{"formula": "ordered Al₀.₇₅Ga₀.₂₅Sb₀.₂₅As₀.₇₅", "sg": "R3m", "xc": "r2SCAN", "energy of formation [eV per atom]": -0.47}
{"formula": "Bi₃Se₃O", "sg": "P6₃/m", "case": "Cl_{O} center, site fraction 1/4", "xc": "SCAN+rVV10", "remark": "doubtful", "density of states within about 0.4 eV of the Fermi level [states/eV per atom]": 0.276}